{"compound": "clean W(110)", "system": "reaction [C5H14NSi]* + Hf(MeCp)2Me(OMe) → Me* + [C5H14NSi]Hf(MeCp)2(OMe)* (Hf(MeCp)2Me(OMe) = methoxo(methyl)bis(methylcyclopentadienyl)hafnium) at a full inhibitor layer of (dimethylamino)trimethylsilane (bound by SiMe3(NMe2) → SiC5H14N* + ½ H2; 2.0 per nm²), 1.48 nm² supercell, gas pressure 10 Pa", "method": "transition-state theory on r²SCAN+rVV10", "remark": "not checked against measurements; from a constrained structure, not a true saddle; with estimated vibrations", "log10 of the attempt frequency for reaction from the adsorbed state in s⁻¹ at 250 °C": 9.7, "decadic logarithm of the rate coefficient in s⁻¹ for reaction out of the adsorbed state at 250 °C": -8.5}
{"compound": "amorphous SiO2 with 4.1 OH per nm²", "system": "reaction O-H* + HfCp2Cl2 → O-Hf(C5H5)Cl2* + CpH (HfCp2Cl2 = dichlorobis(cyclopentadienyl)hafnium) at a full inhibitor layer of bis(dimethylamino)dimethylsilane (bound by SiMe2(NMe2)2 + H* → SiC4H12N* + C2H7N; 2.1 per nm²), 1.45 nm² cell, gas at 10 Pa", "method": "transition-state theory on r²SCAN+rVV10", "remark": "not checked against measurements; one patch of a glass that a learned potential made; the slab has a lower form; with estimated vibrations", "log10 of the attempt frequency for reaction from the adsorbed state in s⁻¹ at 250 °C": 10.6, "decadic logarithm of the rate coefficient in s⁻¹ for reaction out of the adsorbed state at 250 °C": -10.9}